First-principles data

crystal, space group, case, theory, remark, result
Al1 As1 Te1 Zn1, "P-421m, no. 113", -, DD-r2SCANH with spin-orbit coupling, -, excess of the smallest direct bandgap over the fundamental bandgap at the DD-r2SCANH level 0.00 eV
As9 H6 N2 Rh9 S9, "P21, no. 4", -, HSE06, -, calculated direct band gap 1.33 eV
Nd2 Os3 Si9 Sr1, "Fmm2, no. 42", -, r²SCAN, -, incompressibility 117 GPa
BiRhS, P213, -, r2SCAN+rVV10, -, magnetic moment 0.00 μ_B/atom
K2 N4 Zn1, "Pbam, no. 55", -, r2SCAN+rVV10, -, modulus of elasticity in shear 10 GPa; E 27 GPa
Ir5 Mo1 Pt2, "R-3m, no. 166", -, r²SCAN, -, incompressibility 335 GPa
K1 Sb2 Sc2, "I4/mmm, no. 139", -, r2SCAN+rVV10, -, enthalpy of formation -0.81 eV per atom
pyrochlore La2Hf2O7, "Fd-3m, no. 227", -, r²SCAN, -, r2SCAN electronic dielectric constant 4.30
Ba1 La1 O3 Os1 Sc1 Si1, "P4/nmm, no. 129", -, r²SCAN, -, incompressibility 127 GPa
K1 N15 Si6 Ta6, "P-62m, no. 189", -, r²SCAN, -, average volume per atom 12.0 A^3/atom
ordered Rb0.5K0.5UO3, "Fm-3m, no. 225", -, r²SCAN, -, largest atom-resolved magnetic moment 0.93 μ_B; magnetization 0.00 T; energetic preference for ferromagnetism over the lowest-lying alternative ordering -15 meV per magnetic atom
O4 Pd1 Sb1, "P21/c, no. 14", -, r²SCAN, -, largest atom-resolved magnetic moment 0.60 μ_B; magnetization 0.00 T; energetic preference for ferromagnetism over the lowest-lying alternative ordering -5 meV per magnetic atom
Ti3WC4, C2/m, -, r²SCAN, -, density 7.69 g cm⁻³; energy relative to the most stable decomposition products 20 meV/atom; E_coh 7.35 eV per atom; N(E_F) 0.29 per eV per atom
Ho2Ni2Pb, Cmmm, "(010) surface, no spin", r²SCAN, -, surface energy σ 1.11 J m⁻²
Pr2 Pt3 Y3, "P-421c, no. 114", -, r²SCAN, -, enthalpy of formation -0.99 eV per atom
Bi1 O6 Ru1 Ti1, "P312, no. 149", -, r2SCAN+rVV10, -, average volume per atom 12.5 A^3/atom
Ba1 I4 Mg1, "I41/a, no. 88", (100) facet, r2SCAN+rVV10, -, surface energy σ 0.28 J m⁻²
Au3 Cu1 Pa2, "Fmmm, no. 69", -, r²SCAN, -, enthalpy of formation -0.47 eV per atom
CuMo3Te6, P3m1, -, r2SCAN+rVV10, the magnetic order is undecided, magnetic moment 0.04 μ_B/atom
O4 Sn1 Ti1, "P2/c, no. 13", -, r2SCAN+rVV10, -, average volume per atom 10.9 A^3/atom
Ra2MnO3, Pnma, -, r2SCAN+U, -, magnetic moment 0.00 μ_B/atom
O6 Ra2 Te1 Zn1, "P63mc, no. 186", -, r²SCAN, -, r2SCAN electronic dielectric constant 4.01
Al1 Os2 W1, "Fm-3m, no. 225", spin-paired calculation, r2SCAN+rVV10, -, average volume per atom 14.3 A^3/atom
Be1 Cd1 Si1 Te4, "I-4, no. 82", (100) facet, r2SCAN+rVV10, -, surface energy σ 0.45 J m⁻²